Calculated properties

| Formula | Symmetry | Theory | Result |
|---|---|---|---|
| Ca2RuH6 | Fm-3m, No. 225 | SevenNet-0 (machine-learned potential) | incompressibility 49 GPa |
| skutterudite BaFe4Sb12 | - | HSE06 hybrid DFT | DOS within ~0.4 eV of EF 0.310 states/eV per atom; spin polarisation in the vicinity of the Fermi level 26.19 %; largest atomic spin magnetic moment 1.946 μB |
| CaPbMoO5 | Imm2 | r2SCAN+rVV10 | V/N 17.3 Å^3/atom |
| Zr2Pt2AlBi | I-42d, No. 122 | PET-MAD-S 1.6 (machine-learned potential) | incompressibility 131 GPa |